Computed values

HSE06 gives a F–Hf defect pair (FO–HfZr) in baddeleyite (ZrO2) (charge 0, spin 1/2, on the O site with 3 Zr at a mean 2.09 Å, about C1 symmetry, nucleus: Zr with 7 O at 2.04 to 2.28 Å, 3.37 Å from the atom with the most spin) a site spin magnetisation (Voronoi-cell integration) of 0.046 electrons, a net s-electron spin within the atom's projector augmented-wave sphere of 0.003 electrons and a Nd↑ − Nd↓ in the atom's PAW sphere of 0.032 electrons.
HSE06 gives vanadium incorporated on the Hf sublattice in monoclinic HfO2 (charge 0, spin 1/2, about C1 symmetry, nucleus: Hf with 7 O at 2.04 to 2.24 Å, 3.39 Å from the atom with the most spin) a site spin magnetisation (Voronoi-cell integration) of 0.003 electrons and a Nd↑ − Nd↓ in the atom's PAW sphere of 0.002 electrons.
DD-PBE0 on HSE06 geometries predicts that an Al–O defect pair (AlSi–ON) in sinoite (Si2N2O) (charge +1, spin 1/2, about C1 symmetry, nucleus: Si with 1 O at 1.61 Å and 3 N at 1.70 to 1.78 Å, 1.78 Å from the atom with the most spin) has a site spin magnetisation (Voronoi-cell integration) of -0.003 electrons.
PBEsol on HSE06 geometries predicts that an Au–Mn defect pair (Au_Si–Mn_i) in Si (charge 0, spin 2, about Cs symmetry, nucleus: Si with 4 Si at 2.33 to 2.36 Å, 4.83 Å from the atom with the most spin, mean of 2 alike) (remark: sensitive to the k-mesh) has a site spin magnetisation (Voronoi-cell integration) of 0.034 electrons.
r2SCAN on HSE06 geometries gives Ag incorporated on the Ga sublattice (AgGa) in GaAs (charge -1, spin 1/2, about C1 symmetry, nucleus: Ag with 4 As at 2.51 to 2.55 Å, part of the defect, 2.55 Å from the atom with the most spin) (remark: sensitive to the k-mesh) a site spin magnetisation (Voronoi-cell integration) of 0.131 electrons.
PBEsol on HSE06 geometries gives Ir incorporated on the Si sublattice (IrSi) in zinc-blende Si0.5Ge0.5 (an ordered alloy, charge 0, spin 1/2, about C3v symmetry, nucleus: Ge with 4 Si at 2.40 Å, 5.99 Å from the atom with the most spin, mean of 3 alike) a site spin magnetisation (Voronoi-cell integration) of 0.018 electrons.
r2SCAN on HSE06 geometries predicts that a Ti–vacancy defect pair (TiHf–VSi) in HfSiO4 [I41/amd] (charge -1, spin 1/2, about C2v symmetry, nucleus: O with 1 O at 1.31 Å and 2 Hf at 2.14 to 2.81 Å, with the most spin, mean of 2 alike) has a site spin magnetisation (Voronoi-cell integration) of 0.491 electrons.
HSE06 predicts that Zn incorporated on the La sublattice (ZnLa) in A-type La2O3 (charge 0, spin 1/2, about Cs symmetry, nucleus: La with 7 O at 2.32 to 2.84 Å, 5.28 Å from the atom with the most spin, mean of 2 alike) (remark: a lower, rearranged state exists) has a site spin magnetisation (Voronoi-cell integration) of 0.000 electrons.
HSE06 predicts that a Be–Mn defect pair (BeGa–MnGa) in GaN (charge -1, spin 2, about Cs symmetry, nucleus: Mn with 4 N at 1.92 to 2.04 Å, part of the defect and with the most spin) has a site spin magnetisation (Voronoi-cell integration) of 3.852 electrons, a net s-electron spin within the atom's projector augmented-wave sphere of 0.026 electrons, a p contribution to the site's PAW-sphere spin magnetisation of 0.044 electrons and a Nd↑ − Nd↓ in the atom's PAW sphere of 3.689 electrons.
HSE06 gives vanadium incorporated on the Si sublattice in 4H-SiC (4H polytype, charge 0, spin 1/2, on the quasi-cubic site of Si, about Cs symmetry, nucleus: Si with 4 C at 1.87 to 1.90 Å, 3.13 Å from the atom with the most spin, mean of 4 alike) a site spin magnetisation (Voronoi-cell integration) of 0.007 electrons, a net s-electron spin within the atom's projector augmented-wave sphere of 0.003 electrons and a p contribution to the site's PAW-sphere spin magnetisation of 0.004 electrons.
DD-PBE0 on HSE06 geometries gives a Ga–H defect pair (Ga_Sn–H_i) in rutile SnO2 (charge +1, spin 1/2, about C1 symmetry, nucleus: Sn with 6 O at 2.06 to 2.08 Å, 4.67 Å from the atom with the most spin) a site spin magnetisation (Voronoi-cell integration) of -0.001 electrons.
DD-PBE0 on HSE06 geometries predicts that a La–Si defect pair (LaHf–SiHf) in ordered Hf0.5Zr0.5O2 [Pc] (polar orthorhombic phase, Hf and Zr in alternate (001) planes, charge 0, spin 1/2, about C1 symmetry, nucleus: Hf with 7 O at 2.07 to 2.20 Å, 2.14 Å from the atom with the most spin) (remark: a lower, rearranged state exists) has a site spin magnetisation (Voronoi-cell integration) of -0.008 electrons.
r2SCAN on HSE06 geometries predicts that Ta on Al's site in wurtzite AlN [P63mc] (charge -1, spin 3/2, about Cs symmetry, nucleus: Al with 4 N at 1.85 to 1.91 Å, 5.25 Å from the atom with the most spin) (remark: sensitive to the k-mesh) has a site spin magnetisation (Voronoi-cell integration) of 0.015 electrons.
HSE06 predicts that Nb on Ga's site in zinc-blende GaP [F-43m] (charge +1, spin 1/2, about D2d symmetry, nucleus: Nb with 4 P at 2.42 Å, part of the defect and with the most spin) has a site spin magnetisation (Voronoi-cell integration) of 0.828 electrons, a net s-electron spin within the atom's projector augmented-wave sphere of 0.008 electrons, a p contribution to the site's PAW-sphere spin magnetisation of 0.004 electrons and a Nd↑ − Nd↓ in the atom's PAW sphere of 0.689 electrons.
DD-PBE0 on HSE06 geometries gives Nb on Al's site in alpha-Al2O3 [R-3c] (charge -1, spin 3/2, about C3 symmetry, nucleus: Nb with 6 O at 2.11 to 2.16 Å, part of the defect and with the most spin) a site spin magnetisation (Voronoi-cell integration) of 2.208 electrons.
HSE06 gives a Mg–P defect pair (MgIn–PIn) in InP (charge 0, spin 1/2, about C1 symmetry, nucleus: P with 1 P at 2.27 Å and 3 In at 2.61 to 2.65 Å, 4.05 Å from the atom with the most spin) a site spin magnetisation (Voronoi-cell integration) of 0.074 electrons, a net s-electron spin within the atom's projector augmented-wave sphere of 0.005 electrons, a p contribution to the site's PAW-sphere spin magnetisation of 0.029 electrons and a Nd↑ − Nd↓ in the atom's PAW sphere of 0.002 electrons.
r2SCAN on HSE06 geometries predicts that a Si-vacancy complex (SiC–VC) in cubic diamond (C) (charge -1, spin 1/2, about C2h symmetry, nucleus: Si with 6 C at 1.95 to 1.98 Å, part of the defect, 1.98 Å from the atom with the most spin) has a site spin magnetisation (Voronoi-cell integration) of 0.015 electrons.